Ti₄CaSr₃O₁₂ [C2, #5], (311̄) surface | r²SCAN+rVV10 | specific surface energy: 1.4 J/m²
WRu3 [P-6m2], (10-10) surface | r2SCAN | specific surface energy: 2.9 J/m²
In₃Pt₂Sc₃ [P6̄2m, #189], (101̄1) surface | r2SCAN | specific surface energy: 1.4 J/m²
Ag₂BaKTe₄ [I4mm, #107], (114) surface | r²SCAN+rVV10 | specific surface energy: 0.5 J/m²
BiLa₄Te₇ [P4̄m2, #115], (111) surface | r²SCAN+rVV10 | specific surface energy: 0.6 J/m²
Zr₃O [P6₃22, #182], (112̄0) surface | r2SCAN | specific surface energy: 1.9 J/m²
In₂Te₂S [Imm2, #44], (110) surface | r²SCAN+rVV10 | specific surface energy: 0.5 J/m²
In5Bi2Te [I4/mcm], (211) surface | r²SCAN+rVV10 | specific surface energy: 0.4 J/m²
Co₈NbZr₃ [R3m, #160], (022̄1) surface | r2SCAN | specific surface energy: 2.5 J/m²
AlTl₂F₅ [P4/mmm, #123], (100) surface | r²SCAN+rVV10 | specific surface energy: 0.2 J/m²
InMn₇N₂ [P4/mmm, #123], (001) surface | r2SCAN | specific surface energy: 1.1 J/m²
NiAs-type PbPt, (101̄0) surface | r2SCAN | specific surface energy: 0.7 J/m²
Sn₂Y [Cmcm, #63], (021) surface | r2SCAN | specific surface energy: 0.9 J/m²
HfBa₂S₄ [I4/mmm, #139], (001) surface | r²SCAN+rVV10 | specific surface energy: 0.5 J/m²
PtTiSi [Pnma, #62], (101) surface | r2SCAN | specific surface energy: 2.3 J/m²
In₂MgCu₂S₅ [Cm, #8], (100) surface | r2SCAN (remark: may be polar) | specific surface energy: 0.7 J/m²
Ga₄CdO₇ [C2/c, #15], (111) surface | r2SCAN | specific surface energy: 1.2 J/m²
La4S3 [Cmmm], (130) surface | r2SCAN | specific surface energy: 0.9 J/m²
SnCs₂Br₆ [Fm3̄m, #225], (110) surface | r2SCAN | specific surface energy: 0.1 J/m²
PbTiB₂O₆ [R3̄, #148], (0001) surface | r2SCAN | specific surface energy: 0.4 J/m²
CdHgSeS [R3m, #160], (112̄0) surface | r2SCAN | specific surface energy: 0.3 J/m²
ZnNa₂Si₂O₆ [C2/c, #15], (130) surface | r2SCAN | specific surface energy: 1.0 J/m²
Ir₂CaBa₃O₉ [P3̄m1, #164], (011̄2) surface | r2SCAN | specific surface energy: 1.0 J/m²
ScRbF₄ [Pmmn, #59], (021) surface | r²SCAN+rVV10 | specific surface energy: 0.5 J/m²
Nb [Im3̄m, #229], (110) surface | r2SCAN | specific surface energy: 2.2 J/m² [experiment: Nb (Im-3m): mean surface energy 2.1 J/m² (high temperature, printed temperature unit doubtful)]
ZnSc₂N [Cmcm, #63], (150) surface | r2SCAN | specific surface energy: 1.3 J/m²
Zr₅Sc₂O₁₃ [P1, #1], (111) surface | r2SCAN | specific surface energy: 1.1 J/m²
NiCo₂V [R3̄m, #166], (101̄1) surface | r2SCAN | specific surface energy: 2.8 J/m²
Sc₃As₂ [Pnma, #62], (013) surface | r2SCAN | specific surface energy: 1.0 J/m²
PdNbSi [Pnma, #62], (210) surface | r2SCAN | specific surface energy: 2.0 J/m²
Cu₂CaO₄ [I4₁/a, #88], (211) surface | r2SCAN | specific surface energy: 1.4 J/m²
Al₄Au₈Y [I4/mmm, #139], (111) surface | r2SCAN | specific surface energy: 1.0 J/m²